DFT results

1. Br-doped 2H-WSe2 (P63/mmc, 6.25% of Se sites substituted, 2.0×10²¹ cm⁻³), bulk layered crystal, periodic array of neutral dopants, at the undoped r2SCAN+rVV10 lattice, site symmetry 3m: r2SCAN+rVV10 (remark: not checked against measurements) average bond length around Br 2.648 angstrom, off-site displacement of the bromine atom 0.10 angstrom, mean NN distance dNN of the replaced atom (undoped host) 2.533 angstrom
2. ZnSe:Br (F-43m, [Br] = 1.4×10²¹ cm⁻³, 6.25% of the Se sublattice), periodic array of neutral dopants, at the undoped r2SCAN lattice, site symmetry -43m: DFT (r2SCAN) (remark: not checked against measurements) average bond length around Br 2.668 angstrom, off-site displacement of the bromine atom 0.00 angstrom, mean NN distance dNN of the replaced atom (undoped host) 2.454 angstrom